Computed values

PBE predicts that PdPtGeSi (P2_1, #4) (2 + 2 superlattice) has an average distance from Pd to its 10 nearest neighbors of 2.732 Å and an average distance from Pt to its 10 nearest neighbors of 2.733 Å.